1. Mg2Ge2P3As (#38), P1 chemical order, 50% hetero-pairs: SOGGA (remark: doubtful: it includes the strain energy of another functional's geometry) E_f -0.11 eV atom⁻¹
2. CdIn3Ir4Rh4Al4 (#215): PBEsol E_f -0.52 eV atom⁻¹
3. Bi2MoO6 (#41): r2SCAN (remark: doubtful: it includes the strain energy of another functional's geometry) E_f -1.78 eV atom⁻¹
4. KLaHfTiO6 (F-43m): MACE-MPA-0 (machine-learned potential) E_f -3.25 eV atom⁻¹